First-principles data

We ran r²SCAN ΔSCF on r²SCAN+rVV10 geometries on a surface Rh atom (bonded to 9 Rh, and to Ti of the adsorbate; level with the adsorbate-free surface's top heavy atom) beside intact adsorbed TiCl4 on bare Rh(111) surface (adsorbed at a surface density of 1.01 × 10¹⁴ per cm²) (remark: its lab check passed, but had no case like this) and found that its E<sub>B</sub>(Rh 3d5/2) (E<sub>F</sub> = 0, calibrated to one experimental line) is 307.42 eV, its ΔBE(Rh 3d5/2) vs. the substrate peak is 0.20 eV, its initial-state Rh 3d5/2 chemical shift referenced to the substrate signal is -0.31 eV and its final-state term of ΔE<sub>B</sub>(Rh 3d5/2) relative to the substrate peak is 0.51 eV.